W (Im-3m), Hf substituting for W at a ⟨100⟩ edge dislocation, b = ⟨100⟩, line direction ⟨011⟩, slip plane (011), defect spacing of 8.9 Å along the line / PBEsol / shortest bond length of Hf at the dislocation core: 2.60 Å / net charge of Hf at the dislocation core from Löwdin population analysis: 0.06 e / distance r from the core center, most stable site: 1.5 Å / excess Voronoi volume of the lowest-energy site, evaluated in the undecorated dislocation core: 24.5 %
single Hf atom inserted into an amorphous SiN:H network with 20 at.% H, total cell charge 0, mean over cells of the lowest-energy site / r²SCAN (remark: this method missed its lab check; the glass is a bond-switching model) / shortest interatomic distance from Hf: 1.91 Å